Simulation summary

Formula	Space group	System	Method	Remark	Result
Si₀.₅Ge₀.₅(100)-(2×1) with one F per dimer atom	-	etch step F(g) → F (on its neighbour Ge), with none of the surface's bonds parted (the first reaction of F• near the Ge-Ge back bond of (*Ge)GeF3; once the site has reacted with 2 F2), 1.22 nm² cell	r²SCAN+rVV10	not checked against measurements; its electronic state is in doubt; one random arrangement of the alloy; the product is barely a minimum	energy of the product relative to the separated reactants -2.79 eV
ZrO₂(-111) (monoclinic, fluorinated surface, 18.0 F/nm²)	-	ligand transfer F* + BCl3 → Cl* + BFCl2, which hands Cl to a top Zr atom (originally bonded to 5 F and 3 O), 1.33 nm² cell	ωB97M-V//r²SCAN+rVV10	not checked against measurements; includes a rearrangement after desorption; the starting site has a lower form; the surface is metastable, as it has a lower form	desorption energy of the product molecule -0.08 eV
4H-SiC	P63mc	Sn on C's site, 4H polytype, hexagonal (h) C site, charge +2, no free-carrier scattering, averaged over directions	r²SCAN + T-matrix and Boltzmann transport	this method missed its lab check on dopants that give free carriers; the defect's scattering is probably a little low; rough, as its electronic state depends on the k-points	lattice thermal conductivity at 300 K for a defect concentration of 1 × 10¹⁷ cm⁻³ 423 W m⁻¹ K⁻¹; phononic thermal conductivity at 300 K with 1 × 10¹⁸ defects per cubic centimeter 385 W m⁻¹ K⁻¹; phononic thermal conductivity at 300 K with 1 × 10¹⁹ defects per cubic centimetre 257 W m⁻¹ K⁻¹; phonon thermal conductivity at 300 K and a defect density of 1 × 10²⁰ cm⁻³ 104 W m⁻¹ K⁻¹
low-density amorphous InGaZnO₄ (4.75 g/cm³)	-	O atom (bonded to 2 In and 1 Ga at 1.89 to 2.09 Å), defect-free, quenched sample 6	r2SCAN	such values missed their lab check; a learned potential made the glass	NQCC C_Q for ¹⁷O 4.02 MHz; EFG asymmetry parameter η 0.65
amorphous SiO₂ with 4.1 OH/nm²	-	reaction O-H* + MoO2Cl2 → O-MoO2Cl* + HCl at a full inhibitor layer of bis(dimethylamino)dimethylsilane (bound by SiMe2(NMe2)2 + H* → SiC4H12N* + C2H7N; 2.1 per nm²), less one molecule per cell,, 1.45 nm² cell	optB88-vdW//r²SCAN+rVV10	not checked against measurements; a higher saddle may lie on the way; an unconfirmed saddle; one patch of a glass that a learned potential made; the reference layer relaxed to a lower form; the slab has a lower form	TS energy relative to separated reactants 0.09 eV; barrier height measured from the adsorbed state 0.79 eV
amorphous In-Ga-Zn-O (In:Ga:Zn = 4:2:3)	-	Zn atom (bonded to 5 O; 3.65 Å from the defect) at an O vacancy (charge +2; the missing O was bonded to 4 In; nearest metals In at 2.3 Å, In at 2.3 Å, In at 2.6 Å, In at 2.6 Å and In at 3.3 Å)	r2SCAN	not checked against measurements; a learned potential made the glass; without the cell's charged background, about 0.2 eV higher per unit of positive charge; with the core hole its sign may differ	initial-state ΔBE(Zn 1s) vs. the Zn mean in the defect-free film -0.35 eV; initial-state contribution to the Zn 1s binding energy shift, referenced to the same atom with no defect present 0.03 eV
amorphous In-Ga-Zn-O (In:Ga:Zn = 2:1:1)	-	In atom (bonded to 6 O at 2.07 to 2.45 Å), defect-free, quenched sample 6	r2SCAN	such values missed their lab check, which had only other elements; a learned potential made the glass; the sign means little, as η is near 1	¹¹⁵In C_Q 205 MHz; EFG asymmetry parameter η 0.91
Si(100)(2×1) with H–Si–Si–H dimers after replacement of H by F to a coverage of 3.4 × 10¹⁴ atoms/cm²	-	recoil ejection of SiF from the surface, kick along the outward normal to the group SiF as a whole, which has 3 Si-Si bonds to the surface and whose Si lies 1.51 Å below the highest atom, 1.18 nm² cell at 0 K, one trajectory after a recoil of 8.689 eV	r²SCAN molecular dynamics	-	vertical displacement of SiF at 101.8 fs 3.51 Å; vertical displacement of SiF at 128.8 fs 4.01 Å; vertical displacement of SiF at 160.3 fs 4.51 Å
amorphous In-Ga-Zn-O (In:Ga:Zn = 1:2:1)	-	O atom (bonded to 3 Ga; 2.82 Å from the defect) at interstitial H (charge +1; as a hydroxyl; nearest metals Ga at 2.4 Å, Ga at 2.4 Å, Ga at 2.7 Å, Ga at 2.8 Å and Ga at 3.2 Å)	r2SCAN	not checked against measurements; a learned potential made the glass; includes a lasting rearrangement of the glass; without the cell's charged background, about 0.2 eV higher per unit of positive charge; with the core hole its sign may differ	initial-state ΔBE(O 1s) vs. the O mean in the defect-free film 0.02 eV; initial-state contribution to the O 1s binding energy shift, referenced to the same atom with no defect present 0.21 eV
Cr adatom on a freestanding h-BN monolayer	-	-	rev-vdW-DF2	the electrons may not be bound; the conduction band edge is a weakly bound state; such values missed their lab check	transition level ε(0/-1) measured down from the CBM -0.14 eV
Pd-for-Mo substitution in a freestanding 2H-phase MoS₂ monolayer	-	-	r²SCAN+rVV10	such values missed their lab check	transition level ε(0/-1) measured from the VBM 1.32 eV; transition level ε(0/-1) measured down from the CBM 0.45 eV; vacuum-referenced (0/-1) charge transition level -4.84 eV; transition level ε(-1/-2) measured from the VBM 2.37 eV; transition level ε(-1/-2) measured down from the CBM -0.60 eV; vacuum-referenced (-1/-2) charge transition level -3.79 eV
C₂H₆ on AlN(0001) with 75% of top Al sites capped by NH₂ and 25% by NH₃	-	coverage 1.00 per nm², intact	ωB97M-V//r²SCAN+rVV10	not checked against measurements; the slab has an unscreened polarization field	E_ads (negative for stable adsorption) -0.23 eV
an SnS-type monolayer of SnSe	-	at +4% strain along the zigzag axis with the other axis held, relaxed from a polar start	r²SCAN+rVV10	not checked against measurements	lattice parameter (armchair) 4.481 Å; unit-cell length along the zig-zag direction 4.343 Å; vertical centre-to-centre distance between the highest and lowest atoms 2.85 Å; polar displacement of the metal atoms along the armchair direction 0.399 Å; 2D electric polarization in the plane of the sheet 293 pC/m; metal-ion effective charge averaged over its polar off-centering 4.5 e
the reaction Ti(C2H5)I3* + H* → TiI3* + C2H6* on Al-terminated Al3Ti(110)	-	-	RPBE//rev-vdW-DF2	this method puts whole depositions too far uphill	reaction energy with each species adsorbed separately -1.02 eV
gas-phase reaction [BCl2(OMe)]2 → 2 BCl2(OMe)	-	-	ωB97M-V//PBE0-D3(BJ)	not checked against measurements	ΔH_diss(298 K) 39.4 kJ/mol; reaction free energy at 298 K and 1 bar -24 kJ/mol; reaction free energy at 500 K and 1 bar -67 kJ/mol; reaction free energy at 700 K and 1 bar -109 kJ/mol
oxygen interstitial defect in a-In-Zn-O, In/Zn = 1/5	-	at a site where it rests at charge 0 as a peroxide ion, with O bonded to Zn at 2.05 Å, In at 2.39 Å, and O bonded to Zn at 2.03 Å, Zn at 2.22 Å	r2SCAN	a learned potential made the glass; not checked against measurements, and a related check on crystals missed; a single hole may be bound too weakly; one site in one model	transition level ε(0/-1) measured down from the CBM -0.07 eV; transition level ε(-1/-2) measured down from the CBM 0.62 eV; transition level ε(0/-1) measured from the VBM 0.88 eV; transition level ε(-1/-2) measured from the VBM 0.19 eV
amorphous indium-gallium oxide (1:2 In:Ga)	-	In atom (with a share of the trapped electrons; neighbours O at 2.11, 2.14 and 2.20 Å; nearest metal Ga at 2.69 Å; 3.51 Å from the defect) at interstitial H (charge -1; as a hydroxyl; nearest metals Ga at 2.5 Å, In at 2.6 Å, Ga at 2.6 Å, In at 2.8 Å and Ga at 2.9 Å)	LAK ΔSCF on r²SCAN geometries	not checked against measurements; a learned potential made the glass; metals trap two of the electrons, and in HSE06 such forms are almost never as stable as charge +1; includes a lasting rearrangement of the glass; without the cell's charged background, about 0.2 eV higher per unit of positive charge	In 3d BE shift vs. mean In BE of the defect-free film -0.07 eV
β-Si3N4	P63/m	C on Si's site next to Hf on Si's site, charge -3, C1 symmetry	PBEsol at r²SCAN's lattice	the defect has a further local mode, which wasn't calculated	mean separation of the defect's carbon atom from 2 neighbouring nitrogen atoms 1.397 Å
alpha-Ti	-	diffusion of interstitial N, path: the lowest for long-range travel	PBEsol	-	migration barrier 2.37 eV
gas-phase ion-pair dissociation e⁻ + RuOCl₃ → RuCl₃⁺ + O⁻ + e⁻	-	-	r²SCAN-D4//ωB97X-D3(BJ)	not checked against measurements	thermodynamic threshold energy at 0 K 12.27 eV
pseudomorphic copper on the bare (100) face of cubic-phase TaN	-	-	r²SCAN+rVV10	this method missed its lab check on wetting; includes a change of the substrate itself; a form with a torn or sheared substrate is lower; a soft, vacancy-free slab, unlike the real crystal; the slab's layers can slide, which moves energies by 0.2 eV	differential formation energy per atom of monolayer 3 (reference: unstrained bulk metal) 0.09 eV
MoNI_ads + H_ads → MoN_ads + HI_ads on Mo₂N(001) (β phase, Mo/N-terminated)	-	-	rev-vdW-DF2	this method puts whole depositions too far uphill	reaction energy with each species adsorbed separately 2.46 eV
gas-phase reaction YFCl2 → YCl2 + F	-	-	a collision-limit estimate on r²SCAN-D4//PBE0-D3(BJ)	not checked against measurements	upper limit of log10 k∞ (k∞ in s⁻¹) at 200 °C -55.9; upper limit of log10 k∞ (k∞ in s⁻¹) at 300 °C -43.2; upper limit of log10 k∞ (k∞ in s⁻¹) at 400 °C -34.3
Cu(111) carrying one adatom	-	reaction Cu* + HCl(g) + PF3(g) → CuCl(PF3)(g) + 0.5 H2(g) at the added Cu atom (originally bonded to 3 Cu), 1.37 nm² cell	rev-vdW-DF2//r²SCAN+rVV10	not checked against measurements	ΔE_rxn per atom removed (overall reaction) -0.46 eV
C	Fd-3m	coherent twin interface on the (111) plane, under 2% compressive biaxial strain in the plane, repeated every 35 Å	HSE06 on r²SCAN geometries	not checked against measurements	calculated bandgap of the fault-free crystal 5.346 eV
amorphous HfO₂ film with TaN(001) top and bottom electrodes and 4.8 × 10¹⁴ cm⁻² of extra oxygen	-	Ta atom (bonded to 3 O at 1.99 to 2.12 Å and 5 N at 2.19 to 2.52 Å; bonded to the added O; 0.5 Å outside the electrode's outer plane) at interstitial O (2.2 Å into the amorphous HfO2 from the electrode's outer plane) in a stack	LAK ΔSCF on r²SCAN geometries	atoms' shifts narrowly missed their lab check; one small model of the interface; the stack has a lower, rebuilt form	Ta 4f BE shift vs. TaF₅(g) (solid from EF, gas from E_vac) -10.47 eV; Ta 4f core-level shift (CLS) referenced to the mean binding energy within the electrode in the absence of the defect 1.30 eV
adsorbate-free AlAs(110)	-	reaction Mg (adatom) + Al (top layer) → Mg (top layer) + Al (adatom) (an adatom's exchange into the top layer), 1.36 nm² cell	transition-state theory on RPBE//r²SCAN+rVV10	not checked against measurements; its electronic state is in doubt	log10(k/s⁻¹) at 400 °C 0.6; log10(k/s⁻¹) at 550 °C 2.8; log10(k/s⁻¹) at 700 °C 4.3
the reaction Mo((CH3)3CN)2(N(CH3)2)2(g) + 2/3 Si3H8(g) → MoSi2(s) + (CH3)3CNH2(g) + CH3C(CH2)CH3(g) + 2 CH3NCH2(g) + 19/6 H2(g) + 1/2 N2(g)	-	-	r²SCAN+rVV10//rev-vdW-DF2	this method missed its lab check, putting depositions too far uphill	ΔE_elec of reaction 0.64 eV; Gibbs free energy of reaction at 200 °C and 1 bar partial pressure of each gas -3.55 eV; Gibbs free energy of reaction at 300 °C and 1 bar partial pressure of each gas -4.33 eV; Gibbs free energy of reaction at 400 °C and 1 bar partial pressure of each gas -5.10 eV
gas-phase dissociative electron attachment e⁻ + PhPO3H2 → C6H6O2P⁻ (SMILES O=[P](O)c1ccccc1) + OH	-	parent molecule: phenylphosphonic acid	r²SCAN-D4//ωB97X-D3(BJ)	not checked against measurements	thermodynamic threshold energy at 0 K 2.90 eV
transfer of one H atom from adsorbed cyclo[CH₂CHCHCHCHCH] to the Ni(111) surface to leave adsorbed C₆H₆	-	-	harmonic transition-state theory on RPBE//rev-vdW-DF2	-	base-10 logarithm of the forward reaction rate constant in s⁻¹ at 200 °C 9.0; base-10 logarithm of the forward reaction rate constant in s⁻¹ at 300 °C 9.7; base-10 logarithm of the forward reaction rate constant in s⁻¹ at 400 °C 10.3; log10 of the site-normalized backward rate constant in s⁻¹ at unit coverages, 300 °C 4.1
amorphous HfO2 with 6.7 OH per nm², then modified (OH replaced by F: 0.8 per nm²)	-	recoil ejection of F from the surface, kick along the outward normal to the F atom, which has 1 F-Hf bond to the surface and is outermost, 1.19 nm² cell at 0 K, one trajectory after a recoil of 8.367 eV	r²SCAN molecular dynamics	the fragment may still share charge with the slab where its flight was stopped; a learned potential made the glass	F kinetic energy perpendicular to the surface at 5.97 fs 7.34 eV; F kinetic energy perpendicular to the surface at 12.51 fs 5.91 eV; F kinetic energy perpendicular to the surface at 18.52 fs 4.94 eV; F kinetic energy perpendicular to the surface at 26.44 fs 4.04 eV; F kinetic energy perpendicular to the surface at 35.11 fs 3.40 eV; F kinetic energy perpendicular to the surface at 42.61 fs 3.02 eV
aqueous-phase [Hg(H₂O)₆]2+	-	octahedral, singlet	ωB97M-V/SMD//B3LYP-D4 with 12 explicit outer waters	-	mean IAO-derived total charge carried by the outer-shell waters 0.58 e